DFT results

Calculations on Sn_Ga near the a-HfO2/a-InGaZnO4 interface (5-coordinated site (all O) in amorphous InGaZnO4, 1.1 Å away from interface 1) with TASK (remark: one site in one model; shallow levels aren't counted; a lower state of another sort isn't counted) yield a q for E_VBM ≤ E_F ≤ E_CBM in a-InGaZnO4 of 1 e.